DFT results

- Ca5Mg4N6 (P21/c), (100) surface: DFT (r2SCAN) surface energy 0.7 J/m²
- Li₆Cu₄Zn₄BeSi₅S₂₀ (I4̄), (121) facet: DFT (r2SCAN) surface energy 0.5 J/m²
- Mg₆ZnAlSbTe₇ (Pmn2₁): r²SCAN+rVV10 shear modulus 15 GPa, Young's modulus 40 GPa
- CsAlSe2 (C2/c): DFT (r2SCAN) bulk modulus 26 GPa
- Ni₃N (Cmmm): DFT (r2SCAN) volume 10 Å³ per atom
- FrAc2SbTe2 (P63/mmc): hybrid DFT (HSE06) calculated least direct gap 1.72 eV, calculated band gap with spin-orbit coupling 1.01 eV
- Sc₅Pt₉Si₇ (P6̄): DFT (r2SCAN) net moment 0.0 μB per atom
- NaLa₁₀Ru₆Rh₄Si₈O (Amm2), ISPIN = 1: DFT (r2SCAN) density 6.66 g/cm³, cohesive energy 5.63 eV/atom, states at Fermi level 0.562 per eV per atom